La2FeC (Immm) was studied in r²SCAN, where its ρ equals 5.54 g/cm³, its energy above the lowest-energy combination of other phases equals 10 meV/atom, its atomisation energy per atom equals 5.19 eV per atom and its N(E_F) equals 0.55 per eV per atom.
Sr2RhZn (P2_1/m) was studied in r²SCAN, where its specific surface energy of the easiest face in its most favourable termination equals 0.33 J/m^2 and its work function Φ for the most stable facet and termination equals 2.21 eV.
K8Li8Pb7RhF48 (C2) was studied in PBE0, where its ρ equals 3.94 g/cm³ and its energy above the lowest-energy combination of other phases equals 1 meV/atom.
The (201) surface of Ag2SnTe2S (Cmc21) was studied in r²SCAN (remark: perhaps lowered by a distortion), where its surface energy equals 0.26 J/m^2.
A dilute Rh impurity in Ta5N6 (P6_3/mcm) was studied in r²SCAN, where its Rh solution enthalpy equals 1.14 eV, its E_sol(Rh) at the solubility limit equals 1.44 eV and its relaxation volume of the Rh solute equals 1.9 Å3.
Within r2SCAN+U+rVV10, without spin-orbit coupling, at 300 K, beta-NiUO4 is found to have an electron DOS mass of 8.43 m0 and a hole DOS mass of 3.59 m0.
Within r2SCAN+rVV10, AgHg2InS4 (I-42m) is found to have an enthalpy of formation of -0.38 eV per atom.
Within r2SCAN+rVV10, MgBeSn2As4 (I-42m) is found to have an enthalpy of formation of -0.31 eV per atom.
CuMg2GaSe4 (I-42m) was studied in HSE06+D3, where its V/N equals 23.2 Å3/atom.
Cu2FeSiSe4 (I-42m) was studied in HSE, where its calculated direct band gap equals 2.23 eV.
Within r²SCAN, wurtzite-stannite Cu2MgSiS4 is found to have a total magnetic moment per atom of 0.00 μB per atom.
Within r2SCAN+rVV10, the point defect V_Te[0] in AlGeTe3 (P-31m) (at the Te-rich extreme) is found to have an E_f of 1.13 eV.
Within RPBE, LiGaGe-type lithium zinc antimonide is found to have a DFT (RPBE) adsorption energy for H* of 0.49 eV.
Within r²SCAN, tetragonal pentatantalum trisilicide is found to have a shear modulus G of 146 GPa and a modulus of elasticity of 362 GPa.
The (101) surface of YPd2Ga (Pnma) was studied in r²SCAN, where its electron work function equals 3.14 eV.
AgMg3Se4 (Pm-3m) was studied in r2SCAN+rVV10, where its total magnetic moment per atom equals 0.00 μB per atom.